Within DFT (r2SCAN), tetragonal Mg2Ir2Sn (P4/mbm, No. 127) is found to have a bulk modulus K of 127 GPa.

tetragonal La2ZnSb4 (P-4m2, No. 115) was studied in DFT (r2SCAN), where its bulk modulus K equals 59 GPa.

Within r²SCAN+rVV10, trigonal Si6C8N3F15 (P3, No. 143) is found to have a bulk modulus K of 56 GPa.

Within DFT (r2SCAN), monoclinic Pb2WO5 (C2/m, No. 12) is found to have a bulk modulus K of 35 GPa.

Within DFT (PBE), HoHfTa3C5 (Cm) is found to have a bulk modulus K of 261 GPa.

tetragonal KTa2O4Cl2F (I4/mmm, No. 139) was studied in r²SCAN+rVV10, where its bulk modulus K equals 56 GPa.

Within DFT (r2SCAN), cubic SrTiO3 (Pm-3m, No. 221) is found to have a bulk modulus K of 190 GPa. Measurements on it find a bulk modulus of 177 GPa (cubic perovskite, 298 K).

Within r²SCAN+rVV10, orthorhombic Hg2CdSe3 (Imm2, No. 44) is found to have a bulk modulus K of 53 GPa.